DFT results

formula  case  method  remark  IR intensity per cell with the field normal to the surface [km/mol]
(101) surface of α-cristobalite SiO₂ with 4.9 Q³ silanols/nm²  band of the O-H stretch of hydrogen-bonded OH bonded to Si (one mode per cell) at the reacting site after the step O-H* + Hf(MeCp)2Me(OMe) → O-Hf(MeCp)Me(OMe)* + MeCpH, 1.6 nm² cell  rev-vdW-DF2  not checked against measurements; the product may have lower forms  300